DFT results

Within GGA-PBE, triclinic ordered YTa0.5Nb0.5O4 (space group P1) is found to have an electron effective mass of 1.84 mₑ.
Within WC, tetragonal diindium pentatelluride (In2Te5) (space group I4/m) is found to have an electron effective mass of 0.30 mₑ.
cubic sodium hydride (NaH) (space group Fm-3m) was studied in r²SCAN, where its electron effective mass equals 0.48 mₑ.
Within GGA-PBE, triclinic Ba2NaAgCu2O4 (space group P-1) (remark: doubtful) is found to have an electron effective mass of 1.13 mₑ.
A sheet of α-Hg2MoO4 (space group C2/c) (2 layers) was studied in r²SCAN+rVV10, where its electron effective mass equals 0.44 mₑ.
Within PBE+D3, monoclinic CsKPbO3 (space group P2_1/m) is found to have an electron effective mass of 0.45 mₑ.
Within PW91, monoclinic InScO3 (space group C2/m) is found to have an electron effective mass of 0.41 mₑ.
Na4TeO5 (space group P-1) was studied in GGA-PBE, where its electron effective mass equals 0.43 mₑ.